Simulation summary

We ran r2SCAN on Hg3S2Se in Cm and found that its lattice constant a is 7.361 Å, its lattice constant b is 12.76 Å and its lattice constant c is 6.946 Å. We ran r2SCAN+D3(BJ) on neutral Nb on the Na site (Nb_Na) in Na3NbSe4 (sodium niobium selenide) in I-43m (32-atom supercell) and found that its net spin moment of the cell is 2 μB and its largest spin moment on one atom is 1.204 μB.